Computed values

bare (100) face of TiN, N atom (bonded to 2 C and Hf, and to Ti of the surface; N-C 1.46 to 1.47 Å, N-Hf 2.29 Å, N-surface Ti 2.28 Å; one of 2 alike) of intact adsorbed HfCp(NMe2)3, surface coverage 0.86 nm⁻² by r2SCAN ΔSCF on r2SCAN+rVV10 geometries (remark: not checked against measurements) => initial-state part of the N 1s shift (relative to N bonded to 2 C and Hf in gaseous HfCp(NMe2)3, a mean over 3 such atoms, after adding the adsorbate-free surface's work function) 0.90 eV
(0001) face of hexagonal-phase La$_2$O$_3$ after hydroxylation, with OH at an areal density of 10.0 nm⁻², N atom (in C12H29N3Ta; bonded to C and Ta; accepting an H bond from O) of the adsorbed product of the step O-H* + Ta(NtBu)(NEt2)3 → O-Ta(NtBu)(NEt2)2* + HNEt2, surface coverage 0.83 nm⁻² by r2SCAN ΔSCF on r2SCAN+rVV10 geometries (remark: not checked against measurements; one of several forms of this termination; the surface is metastable, as it has a lower form; the product may have lower forms) => initial-state part of the N 1s shift (relative to N bonded to C and Ta in gaseous Ta(NtBu)(NEt2)3) -0.98 eV
Ru(0001), with a quarter layer of O in hcp hollows (2×2), N atom (bonded to 2 C and Hf; one of 2 alike) of intact adsorbed HfCp(NMe2)3, coverage 0.99 per nm² by r2SCAN ΔSCF on r2SCAN+rVV10 geometries (remark: not checked against measurements) => initial-state part of the N 1s shift (relative to N bonded to 2 C and Hf in gaseous HfCp(NMe2)3, a mean over 3 such atoms, after adding the adsorbate-free surface's work function) 1.55 eV
Si$_3$N$_4$ capped with SiO$_2$, N atom (bonded to 3 Si at 1.70 to 1.92 Å; 2.7 Å from the defect's centre; 1.0 Å into the amorphous Si3N4 from the interface) at an O vacancy (charge -1; spin moment 1 μB; 0.4 Å into the amorphous SiO2 from the interface) in a stack by PBEsol ΔSCF on HSE06 geometries (remark: atoms' shifts narrowly missed their lab check; one small model of the interface; the carrier is trapped on other atoms nearby) => initial-state part of the N 1s shift (relative to the mean line inside the amorphous Si3N4 without the defect) -0.78 eV, final-state (screening) part of the N 1s shift (relative to the mean line inside the amorphous Si3N4 without the defect) -0.05 eV